## wurtzite GaN co-doped with Li (2.08% of cation sites) and Zr (4.17% of cation sites), stress-free, one quasi-random Ga45Zr2LiN48 cell, single domain
HSE06 hybrid DFT results
remark: not checked against measurements
piezoelectric coefficient e33: 0.93 C/m2
piezoelectric coefficient e31: -0.44 C/m2
piezoelectric coefficient e15: -0.29 C/m2
e31,f: -0.70 C/m2